{"compound": "ferroelectric LN", "system": "substitutional Sn on the Li site (Sn_Li)", "method": "DD-RSH-CAM", "remark": "this charge state isn't settled", "d_min(Sn–O), q = +3 [Å]": 2.02, "displacement of Sn from the lattice site in charge state +3 [Å]": 0.05, "d_min(Sn–O), q = +2 [Å]": 2.01, "displacement of Sn from the lattice site in charge state +2 [Å]": 0.08, "d_min(Sn–O), q = +1 [Å]": 2.29, "displacement of Sn from the lattice site in charge state +1 [Å]": 0.27}
{"compound": "clean Ru(0001)", "system": "Al atom (in AlCl2; bonded to 2 Cl, and to 3 Ru of the surface) of reacted AlCl3 (split into AlCl2 (on Ru) and Cl (on Ru)), coverage 0.99 per nm²", "method": "r²SCAN ΔSCF on r²SCAN+rVV10 geometries", "remark": "its lab check passed, but had no case like this; its calibration, in a metal, may not carry over; other products may be lower", "Fermi-referenced Al 2p3/2 XPS binding energy calibrated to a single measured peak [eV]": 72.99}
{"compound": "clean Cu(111)", "system": "bis(ethylcyclopentadienyl)ruthenium adsorbed on a full inhibitor layer of butanethiol (bound by BuSH → C4H9S* + ½ H2; 6.1 per nm²), less one molecule per cell,, 1.48 nm² cell", "method": "transition-state theory on r²SCAN+rVV10", "remark": "not checked against measurements; with estimated vibrations", "molecular desorption activation energy from the local Arrhenius slope at 250 °C [eV]": 0.66, "base-10 logarithm of the Arrhenius A factor for non-dissociative desorption in s⁻¹ at 250 °C": 18.2, "base-10 logarithm of the rate constant for desorption of the intact molecule in s⁻¹ at 150 °C": 10.4, "base-10 logarithm of the rate constant for desorption of the intact molecule in s⁻¹ at 250 °C": 11.9, "base-10 logarithm of the rate constant for desorption of the intact molecule in s⁻¹ at 350 °C": 12.9}
{"compound": "aqueous-phase HF2⁻-induced Zn–O cleavage of Zn(OH)(H2O)2–OGa(OH)2(H2O) (a cluster representing an oxide of In, Ga, Zn or Sn, such as IGZO or ITO)", "system": "3 further explicit waters, etchant at 1 mol/L, a path on which the metal first binds the new group", "method": "r²SCAN-D4/SMD//B3LYP-D4", "remark": "this method missed its lab check; includes the metal's uptake of water; the metal may hold too few waters; forms with a further bridge, which can be much lower, were left out", "relative Gibbs energy of the post-reaction complex (25 °C, separated reactants as zero) [kJ/mol]": -23.4}